Simulation summary

r2SCAN meta-GGA run on a-GaZnO (Ga:Zn = 1:5), Zn atom (bonded to 4 O; 3.06 Å from the defect) at interstitial H (charge -1; as a hydroxyl; nearest metals Zn at 2.5 Å, Zn at 2.6 Å, Zn at 2.7 Å, Zn at 2.8 Å and Zn at 2.9 Å) (remark: such values missed their lab check; a learned potential made the glass; metals trap two of the electrons, and in HSE06 such forms are almost never as stable as charge +1; includes a lasting rearrangement of the glass) finished: QCC C_Q for Zn-67 = 33.0 MHz, η (EFG) = 0.21
HSE06 on r2SCAN geometries run on a-InZnO (In:Zn = 1:2), Zn atom (bonded to 5 O; 3.22 Å from the defect) at interstitial H (charge -1; as H on metal; nearest metals Zn at 1.9 Å, In at 1.9 Å, Zn at 1.9 Å, Zn at 3.2 Å and Zn at 3.2 Å) (remark: such values missed their lab check; a learned potential made the glass; usually not the lowest form at this charge; includes a lasting rearrangement of the glass) finished: QCC C_Q for Zn-67 = 17.5 MHz